Simulation summary

Q: What does harmonic transition-state theory on RPBE//rev-vdW-DF2 give for the reaction Al(CH3CH(CH2)CH3)2(CH3)* → Al(CH3CH(CH2)CH3)2* + CH3* on Al-terminated γ-TiAl(110)?
A: The log10 of the backward rate constant in s⁻¹ (300 °C, per site at unit coverages) is 8.2 and the log10 of the reaction probability per collision from the gas (300 °C) is -9.9.

Q: What does harmonic transition-state theory on RPBE//rev-vdW-DF2 give for the reaction cyclo[CH(SiI)CHCHCHCH]* → (Cp)* + SiI* on Sc/Si-terminated ScSi(010) (axes c < a < b) (remark: the program warned about an electronic state; the path may rise further; a lower path, on which other bonds change too, may exist; the barrier may be far too high, as the path may not begin at the reactant's lowest pose; only an estimate, as no saddle converged)?
A: The log10 of the backward rate constant in s⁻¹ (300 °C, per site at unit coverages) is -14.2.

Q: What does harmonic transition-state theory on rev-vdW-DF2 give for the reaction Mo((CH3)3CNH)((CH3)3CN)(NH)* + H* → Mo((CH3)3CN)(NH)* + (CH3)3CNH2* on Mo/N-terminated β-Mo2N(001) (remark: this method missed its lab check on barriers; the program warned about an electronic state)?
A: The log10 of the backward rate constant in s⁻¹ (300 °C, per site at unit coverages) is 0.0.

Q: What does harmonic transition-state theory on rev-vdW-DF2 give for the reaction CH* → C* + H* on Si-terminated HfSi(210) (axes b < c < a) (remark: this method missed its lab check on barriers; the surface itself rearranges)?
A: The log10 of the backward rate constant in s⁻¹ (300 °C, per site at unit coverages) is 7.1.

Task: estimate the harmonic transition-state theory on r2SCAN+rVV10//rev-vdW-DF2 result for the reaction OH* → H* + O* on Rh(111) precovered with 9.9 O per nm² (1.01 nm² cell) (remark: the same calculation in rev-vdW-DF2 missed its lab check on clean surfaces' barriers; the layer rearranges into a higher form than its reference, and a lower one may exist; the search may have missed a lower arrangement of the layer; the products may have a lower form, or attract; the slab's lower magnetic state isn't used).
Answer: log10 of the backward rate constant in s⁻¹ (300 °C, per site at unit coverages) 8.0

Q: What does harmonic transition-state theory on optB88-vdW//rev-vdW-DF2 give for the reaction AlBr2* → AlBr* + Br* on W(110) (remark: the same calculation in rev-vdW-DF2 missed its lab check on barriers; the barrier may be far too high, as the path may not begin at the reactant's lowest pose; the path may not begin at the reactant's pose; the saddle is mainly another motion than the bond's breaking)?
A: The log10 of the backward rate constant in s⁻¹ (300 °C, per site at unit coverages) is 6.0.

Q: What does harmonic transition-state theory on optB88-vdW//rev-vdW-DF2 give for *HCO → *CH + *O on NbSi2(10-12) (Si-terminated) (remark: the same calculation in rev-vdW-DF2 missed its lab check on barriers; the surface itself rearranges)?
A: The log10 of the backward rate constant in s⁻¹ (300 °C, per site at unit coverages) is -6.4.

Q: What does harmonic transition-state theory on RPBE//rev-vdW-DF2 give for the reaction SiCl2I2* → SiClI2* + Cl* on Si-terminated tetragonal WSi2(112) (remark: further bonds break past the saddle)?
A: The log10 of the backward rate constant in s⁻¹ (300 °C, per site at unit coverages) is -0.6 and the log10 of the reaction probability per collision from the gas (300 °C) is -7.0.

Q: What does harmonic transition-state theory on RPBE//rev-vdW-DF2 give for the reaction SiH3OC(CH3)(CHC(CH3)(O))* → SiH2OC(CH3)(CHC(CH3)(O))* + H* on Ru(0001) (remark: it probably has a faster way to split; no saddle, as the path falls straight to the products; a reactant or product has no intact minimum)?
A: The log10 of the backward rate constant in s⁻¹ (300 °C, per site at unit coverages) is 13.1.

Task: estimate the harmonic transition-state theory on optB88-vdW//rev-vdW-DF2 result for Si2H6* dissociation to SiH3SiH2* + H* on Ni-terminated δ-Ni2Si(100) (cell axes ordered b < a < c) (remark: the same calculation in rev-vdW-DF2 missed its lab check on barriers; a bond is so stretched that an adsorbate may be little more than its pieces; it probably has a faster way to split).
Answer: log10 of the backward rate constant in s⁻¹ (300 °C, per site at unit coverages) 11.9

Task: estimate the harmonic transition-state theory on RPBE//rev-vdW-DF2 result for the decomposition of surface-bound SiH2Cl to surface-bound SiH2 and chlorine adatom on Mo(111) (remark: no saddle was found on the path).
Answer: log10 of the backward rate constant in s⁻¹ (300 °C, per site at unit coverages) 6.9

Q: What does harmonic transition-state theory on RPBE//rev-vdW-DF2 give for the surface reaction SiF3CH3(a) → SiF2CH3(a) + F(a) on the Si termination of tetragonal MoSi2(112) in the presence of 14.5 preadsorbed F atoms per nm² (slab cell with a surface area of 1.24 nm²) (remark: the surface itself rearranges; the layer rearranges into a higher form than its reference, and a lower one may exist; an adsorbed state may be short-lived; the layer has a lower arrangement that the search missed; counts from the reactant's rearranged layer; the top may be too high, as its layer is in a higher form than the reactant's; may include a further rebuilding of the surface)?
A: The log10 of the backward rate constant in s⁻¹ (300 °C, per site at unit coverages) is 4.8.

Task: estimate the harmonic transition-state theory on RPBE//rev-vdW-DF2 result for adsorbed NH3 + adsorbed Cl → adsorbed NH2 + adsorbed HCl on Al-terminated RuAl(100).
Answer: log10 of the backward rate constant in s⁻¹ (300 °C, per site at unit coverages) 10.6

Task: estimate the harmonic transition-state theory on RPBE//rev-vdW-DF2 result for cleavage of hydrogen from surface-bound CH3CHCHC, with CH3CCHC and H both staying adsorbed, on θ-CuAl2(001) terminated by aluminum (remark: the surface itself rearranges).
Answer: log10 of the backward rate constant in s⁻¹ (300 °C, per site at unit coverages) 4.5

Task: estimate the harmonic transition-state theory on RPBE//rev-vdW-DF2 result for the reaction Ir(C2H4)2(Cp)* → Ir(cyclo[CCHCHCHCH])(C2H4)2* + H* on Al/Ir-terminated IrAl(110).
Answer: log10 of the backward rate constant in s⁻¹ (300 °C, per site at unit coverages) 3.3 and log10 of the reaction probability per collision from the gas (300 °C) -10.8

Task: estimate the harmonic transition-state theory on RPBE//rev-vdW-DF2 result for the elementary step SiHN(C(CH3)(NCH3))(CH3)* → SiH* + Me-amd* on NiSi(111) with mixed Ni/Si termination (Me-amd: N,N'-dimethylacetamidinate) (remark: the saddle has no imaginary mode on a rigid slab).
Answer: log10 of the backward rate constant in s⁻¹ (300 °C, per site at unit coverages) 2.8

Q: What does harmonic transition-state theory on rev-vdW-DF2 give for *Ta(C2H5)I4 → *Ta(C2H4)I4 + *H on Al3Ta(110) (Al-terminated) (remark: this method missed its lab check on barriers; a lower minimum than the products' lies just after the saddle)?
A: The log10 of the backward rate constant in s⁻¹ (300 °C, per site at unit coverages) is 5.2.

Q: What does harmonic transition-state theory on RPBE//rev-vdW-DF2 give for the reaction SiCl3CH2CHCH2* → CH2CHCH2* + SiCl3* on Si-terminated CoSi2(111)?
A: The log10 of the backward rate constant in s⁻¹ (300 °C, per site at unit coverages) is -5.1 and the log10 of the reaction probability per collision from the gas (300 °C) is -24.8.

Q: What does harmonic transition-state theory on rev-vdW-DF2 give for the reaction [CH3][N]1[SiH]2[N]([CH3])[C]12[CH3]* → cyclo[C(CH3)(NCH3)N(CH3)SiH]* on Ir(111) (remark: this method missed its lab check on barriers; a bond is so stretched that an adsorbate may be little more than its pieces; it probably has a faster way to split; further bonds break past the saddle)?
A: The log10 of the backward rate constant in s⁻¹ (300 °C) is 12.9.

Task: estimate the harmonic transition-state theory on RPBE//rev-vdW-DF2 result for the IrSi(011) surface step from Si3H8* + Cl* to SiH3SiH2SiH2* + HCl* (terminating layer Si, crystal axes b < a < c) (remark: an adsorbate has partly split; only an estimate, as no saddle converged; further bonds break past the saddle).
Answer: log10 of the backward rate constant in s⁻¹ (300 °C, per site at unit coverages) 4.0

Task: estimate the harmonic transition-state theory on rev-vdW-DF2 result for the reaction Al(CH3)I2* → Al(CH3)I* + I* on Cu(111) (remark: this method missed its lab check on barriers; a bond is so stretched that an adsorbate may be little more than its pieces).
Answer: log10 of the backward rate constant in s⁻¹ (300 °C, per site at unit coverages) 11.9

Q: What does harmonic transition-state theory on optB88-vdW//rev-vdW-DF2 give for the Al(CH3)2ClI + ScI2 → Al(CH3)ClI + Sc(CH3)I2 reaction with all species adsorbed on Al/Sc-terminated Al3Sc(111) (remark: the same calculation in rev-vdW-DF2 missed its lab check on barriers; close to its periodic image, so may depend on the cell's size; the barrier may be too low, as DFT didn't follow the whole path; only an estimate, as no saddle converged)?
A: The log10 of the backward rate constant in s⁻¹ (300 °C, per site at unit coverages) is -0.4.

Task: estimate the harmonic transition-state theory on optB88-vdW//rev-vdW-DF2 result for splitting of molecularly adsorbed B2 into 2 B adatoms on Al/Ni-terminated NiAl(110) (remark: the same calculation in rev-vdW-DF2 missed its lab check on barriers; the saddle has no imaginary mode on a rigid slab; the surface itself rearranges).
Answer: log10 of the backward rate constant in s⁻¹ (300 °C, per site at unit coverages) 4.5

Q: What does harmonic transition-state theory on RPBE//rev-vdW-DF2 give for *SiF2I2 → *SiFI2 + *F on NiSi2(111) (Si-terminated) (remark: only an estimate, as no saddle converged)?
A: The log10 of the backward rate constant in s⁻¹ (300 °C, per site at unit coverages) is -0.5 and the log10 of the reaction probability per collision from the gas (300 °C) is -13.5.

Task: estimate the harmonic transition-state theory on RPBE//rev-vdW-DF2 result for the reaction SiCl2I2* → SiCl2I* + I* on Co/Si-terminated CoSi(100).
Answer: log10 of the backward rate constant in s⁻¹ (300 °C, per site at unit coverages) -1.5 and log10 of the reaction probability per collision from the gas (300 °C) -4.4

Q: What does harmonic transition-state theory on rev-vdW-DF2 give for adsorbed NH2 + adsorbed O → adsorbed NH + adsorbed OH on Si-terminated Mo3Si(110) (remark: this method missed its lab check on barriers)?
A: The log10 of the backward rate constant in s⁻¹ (300 °C, per site at unit coverages) is 9.5.

Task: estimate the harmonic transition-state theory on r2SCAN+rVV10//rev-vdW-DF2 result for the reaction Ti(CH2)Cl3* → TiCl3* + CH2* on Si-terminated C49-TiSi2(021) (axes a < c < b) (remark: the same calculation in rev-vdW-DF2 missed its lab check on barriers; the surface itself rearranges).
Answer: log10 of the backward rate constant in s⁻¹ (300 °C, per site at unit coverages) 6.2

Q: What does harmonic transition-state theory on r2SCAN+rVV10//rev-vdW-DF2 give for the reaction Ti(Cp)* + H* → Ti* + CpH* on Si-terminated TiSi(210) (axes b < c < a) (remark: the same calculation in rev-vdW-DF2 missed its lab check on barriers; only an estimate, as no saddle converged)?
A: The log10 of the backward rate constant in s⁻¹ (300 °C, per site at unit coverages) is 8.2.

Task: estimate the harmonic transition-state theory on RPBE//rev-vdW-DF2 result for the reaction Si2H6* → 2 SiH3* on Ru/Si-terminated CsCl-type RuSi(110) (remark: it probably has a faster way to split).
Answer: log10 of the backward rate constant in s⁻¹ (300 °C, per site at unit coverages) 5.4 and log10 of the reaction probability per collision from the gas (300 °C) 0.0

Q: What does harmonic transition-state theory on optB88-vdW//rev-vdW-DF2 give for the formation of SiCl3* and Me-amd* from SiCl3N(C(CH3)(NCH3))(CH3)* on the Si-terminated (011) facet of RhSi in the MnP structure (indexed with b < a < c) (Me-amd: N,N'-dimethylacetamidinate) (remark: the same calculation in rev-vdW-DF2 missed its lab check on barriers; a lower path, on which other bonds change too, may exist; only an estimate, as no saddle converged)?
A: The log10 of the backward rate constant in s⁻¹ (300 °C, per site at unit coverages) is -8.2 and the log10 of the reaction probability per collision from the gas (300 °C) is -5.2.

Task: estimate the harmonic transition-state theory on RPBE//rev-vdW-DF2 result for *TaBr3 → *TaBr2 + *Br on TaSi2(10-12) (Si-terminated).
Answer: log10 of the backward rate constant in s⁻¹ (300 °C, per site at unit coverages) 9.5

Task: estimate the harmonic transition-state theory on RPBE//rev-vdW-DF2 result for *AlH(CH3)2I → *Al(CH3)2I + *H on Al3Ti(110) (Al-terminated) (remark: an adsorbate has partly split).
Answer: log10 of the backward rate constant in s⁻¹ (300 °C, per site at unit coverages) 12.2